At the r2SCAN meta-GGA level, cubic VHf3C4 (space group No. 221) shows a volume of 11.7 Å^3/atom. According to rev-vdW-DF2, Rh6Al2B (space group Fm-3m) has an electronic density of states near the Fermi level (within about 0.2 eV) of 0.734 states/eV per atom. At the DFT (PBEsol) level, orthorhombic NiS2 (nickel disulphide) (space group No. 58) shows a lowest optical phonon frequency at Γ (imaginary shown as negative) of 110.8 1/cm. At the DFT (PBEsol) level, hexagonal Cd3STe2 (space group No. 186) (remark: doubtful: the gap is so narrow that the bands may be crossed or inverted) shows a theoretical min. direct gap of 0.133 eV. According to r2SCAN meta-GGA, tetragonal ZnMg3Se4 (space group No. 123) (remark: doubtful) has an orientationally averaged effective hole mass (harmonic average) of 0.533 m0. At the OFR2 level, hexagonal HfYB4 (space group No. 191) shows a theoretical VBM–CBM gap of 0.00 eV. According to r2SCAN meta-GGA, tetragonal Ru2AlB2 (space group No. 127) has a volume of 10.2 Å^3/atom. At the DFT (PBEsol) level, tetragonal In2AuSc3 (space group No. 123) shows an electronic density of states near the Fermi level (within about 0.2 eV) of 0.864 states/eV per atom, an orientationally averaged unscreened plasma frequency of 3.581 eV, a ħω_p,ab of 3.387 eV, a c-axis Drude plasma frequency of 3.940 eV, a direction-averaged ρλ of 15.75 10⁻¹⁶ Ω m² and a basal-plane resistivity scaling figure of merit (ρ_0λ) of 18.06 10⁻¹⁶ Ω m².